Simulation summary

Crystal  System  Functional  Remark  ΔETS relative to the clean surface (gas-phase reference for both) [eV]
reaction Ru(cymene)(chd)* + O* → Ru(cyclo[CH2CHCHCHCHCH])(cymene)* + OH* on Ru(10-15) precovered with 5.9 O per nm²  1.69 nm² cell, chd: 1,3-cyclohexadiene, cymene: p-cymene  rev-vdW-DF2  this method missed its lab check on clean surfaces' barriers; the barrier may be far too high, as the path may not begin at the reactant's lowest pose; the layer rearranges into a higher form than its reference, and a lower one may exist; the search may have missed a lower arrangement of the layer; the clean surface's cell may differ in width  3.43
reaction Mo(CH2CHCH2)Cp(CO)2* + O* → Mo(CH2CCH2)Cp(CO)2* + OH* on Mo(321) precovered with 10.8 O per nm²  periodic surface cell of 1.67 square nanometres  r2SCAN+rVV10//rev-vdW-DF2  the same calculation in rev-vdW-DF2 missed its lab check on clean surfaces' barriers; the barrier may be far too high, as the path may not begin at the reactant's lowest pose; the clean surface was searched harder than the layer; it binds differently on the clean surface; the clean surface's cell may differ in width; the clean surface's value is doubtful  6.68